Computed values

According to GGA-PBEsol, D022 InPd3 has a resistivity from phonons at 300 K (in the basal plane) of 5.167 μΩ cm, a resistivity from phonons at 300 K (along c) of 3.734 μΩ cm, an electron-phonon coupling constant λ of 0.127 and an electrons' mean free path at 300 K of 25.03 nm. According to GGA-PBEsol, Ti3C2 (R-3m) has a resistivity from phonons at 300 K (in the basal plane) of 14.46 μΩ cm, a resistivity from phonons at 300 K (along c) of 27.59 μΩ cm, an electron-phonon coupling constant λ of 0.178 and an electrons' mean free path at 300 K of 10.35 nm.